Computed values

Within r2SCAN, the 193Ir Mössbauer effect in yttrium iridium boride Y₂Ir₅B₄ (Fmmm) is found to have a mean isomer shift δ with respect to metallic iridium of 0.23 mm/s. The 193Ir Mössbauer spectrum of Y2Ir3CuP4 (P-4m2) was studied in r2SCAN, where its mean isomer shift δ with respect to metallic iridium equals 0.33 mm/s. The 193Ir Mössbauer spectrum of Sr2ScIr4Sn3 (P-4m2) was studied in r2SCAN, where its mean isomer shift δ with respect to metallic iridium equals 0.11 mm/s. The 193Ir Mössbauer effect in intermetallic RuIr₃ (I4/mmm) was studied in r2SCAN, where its mean isomer shift δ with respect to metallic iridium equals 0.41 mm/s. Within r2SCAN, the 193Ir Mössbauer effect in intermetallic Sr₂MgIr₃Ga₄ (P4̄m2) is found to have a mean isomer shift δ with respect to metallic iridium of 0.87 mm/s. Within r2SCAN, the 193Ir Mössbauer effect in intermetallic Sc₃CoIr₂ (P3̄m1) is found to have a mean isomer shift δ with respect to metallic iridium of 1.68 mm/s. Within r2SCAN, the 193Ir Mössbauer effect in intermetallic Ta₄Ir₅In (Pmmm) is found to have a mean isomer shift δ with respect to metallic iridium of 0.60 mm/s. The 193Ir Mössbauer effect in intermetallic TiW₂Ir₉ (P4/mmm) was studied in r2SCAN, where its mean isomer shift δ with respect to metallic iridium equals 0.47 mm/s. The 193Ir Mössbauer effect in lanthanum scandium iridium antimonide La₂ScIr₄Sb₃ (P4̄m2) was studied in r2SCAN, where its mean isomer shift δ with respect to metallic iridium equals -0.39 mm/s. The 193Ir Mössbauer effect in intermetallic NbWIr₆ (P4/mmm) was studied in r2SCAN, where its mean isomer shift δ with respect to metallic iridium equals 0.44 mm/s. The 193Ir Mössbauer effect in intermetallic CoNiIr₄ (Cmc2₁) was studied in r2SCAN, where its mean isomer shift δ with respect to metallic iridium equals 0.46 mm/s. The 193Ir Mössbauer effect in intermetallic Ti₆Ir₅Ga (C2/m) was studied in r2SCAN, where its mean isomer shift δ with respect to metallic iridium equals 1.37 mm/s.